Calculations on Sr2Ca2P2S (I4/mmm) with r²SCAN-L yield a mean electron mass of 0.38 m_e. With SevenNet-0 (machine-learned potential), we obtain for PbTe2 (I4/mcm) (+2.25% shear deformation between [110] and [001]) a lowest optical phonon at the zone centre (negative if imaginary) of -26.33 cm⁻¹. With optPBE-vdW, we obtain for AlInLa (P6_3/mmc) (remark: without LO-TO splitting) a top optical phonon of 260 cm-1. With PBEsol+DMFT, we obtain for Al3Pd2Fe (P-3m1) (remark: not the ground state) a largest lasting moment of a d shell in the paramagnet of 1.246 μB, a largest instantaneous moment of a d shell of 1.929 μB and a mass enhancement of the quasiparticles of 3.016. With PBEsol, we obtain for NaClF6 (R-3) a density of 2.645 g/cm³ and a mean distance to the nearest neighbour of 1.889 Å. With r2SCAN, we obtain for Rh6Hf2C (Fm-3m) an electron-phonon coupling constant λ of 0.287 and an electrons' mean free path at 300 K of 6.038 nm. Calculations on ZrS2 (R-3m) (-2% biaxial strain in the (0001) plane) with rev-vdW-DF2 yield an energy relative to the unstrained cell of 9.256 meV/atom and a mean in-plane stress, positive in tension of -3.345 GPa. With r2SCAN, we obtain for CoVSi (F-43m) a mean electron mass of 0.38 m_e. With MACE-MPA-0 (machine-learned potential), we obtain for Zr2TiRh (P4/mmm) a lowest optical phonon at the zone centre (negative if imaginary) of 102.7 cm⁻¹. Calculations on Ca5P8 (C2/m) with LAK (remark: doubtful: it includes the strain energy of another functional's geometry) yield an energy of formation of -1.04 eV/atom. Calculations on BaPtAuIn (R3m) with PBEsol yield an energy of formation of -0.60 eV/atom. Calculations on CdBaOPo (P6_3mc) ((10-10)-plane biaxial strain: +1.5%) with r2SCAN yield a lattice constant c of 13.70 Å, a density of 6.528 g/cm³, a mean distance to the nearest neighbour of 2.455 Å, a shortest distance from Ba to its first shell of neighbours of 2.642 Å, a longest distance from Ba to its first shell of neighbours of 2.674 Å and a strain normal to the (10-10) plane of -1.256 %. With PBEsol, we obtain for MnCr2Zr (F-43m) (remark: without LO-TO splitting) a top optical phonon of 271 cm-1. With r2SCAN, we obtain for CoRuMoW (Pmm2) a volume of 13.8 Å³/atom. In the lab, Ti0.75Zr0.25 (alloy, α (hcp), P63/mmc) shows a band gap of 0 eV (a metal, no gap). With HSE06, we obtain for ZrTi3 (Cmmm) a calculated band gap of 0.00 eV. With PET-OMAD-S+D3(BJ) (machine-learned potential), we obtain for Al2InYN4 (I-4) an elastic constant C44 of 87.71 GPa, a Poisson's ratio (Hill average) of 0.344, a longitudinal speed of sound in a polycrystal of 6.827 km/s, a transverse speed of sound in a polycrystal of 3.331 km/s and an elastic Debye temperature of 474.6 K. Calculations on Ga3AlNSb2As (Pm) with optB88-vdW yield a density of states within about 0.4 eV of the Fermi level of 0.124 states/eV per atom. With PBEsol, we obtain for Ag2CuNbTe4 (P-42m) a mean electron mass of 0.96 m_e. With r2SCAN, we obtain for CaNa2SiSe4 (I-42m) (remark: without LO-TO splitting) a top optical phonon of 405 cm-1. With SevenNet-l3i5 (machine-learned potential), we obtain for ZnBa2O2Cl2 (C2/m) (remark: without LO-TO splitting) a top optical phonon of 706 cm-1. Calculations on Au2Ag2CaSrSi4 (C222) (in the SrCaAg2Cu2Si4 lattice) with PBEsol yield a calculated band gap of 0.00 eV. Calculations on Al4Ti2Lu (I4/mmm) with PET-OMAD-S (machine-learned potential) yield an elastic constant C44 of 53.45 GPa, a highest zone-centre vibration of the computed cell of 358.9 cm⁻¹, a Poisson's ratio (Hill average) of 0.251, a longitudinal speed of sound in a polycrystal of 5.594 km/s, a transverse speed of sound in a polycrystal of 3.226 km/s and an elastic Debye temperature of 410.5 K. With HSE06, we obtain for Al2MnTe4 (I-42m) (+2.25% shear deformation between [001] and [110]) a net moment of 0.00 μB/atom. With PBEsol, we obtain for Au2Pt3 (P-3m1) ((11-20)-plane biaxial strain: +1%) a volume of 15.9 Å³/atom.